AgSbS (Pnma)
functional: DFT (r2SCAN)
calculated E_g (direct): 0.34 eV

Co4CeB (P6/mmm, #191)
functional: DFT (r2SCAN)
formation energy from the elements: -0.19 eV per atom